{"compound": "gaseous IrO3", "system": "name: iridium trioxide", "method": "PBE0-D3(BJ)//ωB97X-D3(BJ)", "remark": "not checked against measurements", "vertical electron affinity EA_v [eV]": 3.00, "electron affinity E(optimized neutral) − E(optimized anion) [eV]": 3.22}
{"compound": "process GeClBr₂(g) + e⁻ → GeClBr(g) + Br⁺(g) + 2e⁻", "method": "PBE0-D3(BJ)//ωB97X-D3(BJ)", "remark": "not checked against measurements", "reaction threshold energy from thermochemistry at 0 K [eV]": 13.32}
{"compound": "hydroxyl-covered (0001) face of alpha-Al₂O₃ bearing 15.3 bridged OH groups per square nanometre", "system": "F atom (in F4HMoO; bonded to Mo) of the adsorbed product of the step O-MoF5* + H2O → O-MoF4(OH)* + HF (earlier: MoF6 binds at O-H and loses F as HF), θ = 0.73 nm⁻²", "method": "r²SCAN+rVV10", "remark": "the product may have lower forms", "d(F–Mo) [Å]": 1.90, "height z (z = 0 at the top heavy atom of the adsorbate-free surface) [Å]": 4.2}
{"compound": "a-HfO₂ with an OH site density of 6.7 sites/nm²", "system": "reaction OH* + toluidine → C7H8N* + H2O (toluidine = p-toluidine), supercell area of 1.19 nm²", "method": "r²SCAN+rVV10", "remark": "not checked against measurements; one patch of a glass that a learned potential made", "reaction energy from the separated reactants to the adsorbed products [eV]": -0.44, "reaction energy from the separated reactants to the separated products [eV]": 0.52, "energy of the separated products relative to the separated reactants, with surface annealing [eV]": 0.21, "desorption energy E_des of the gas-phase product [eV]": 0.96}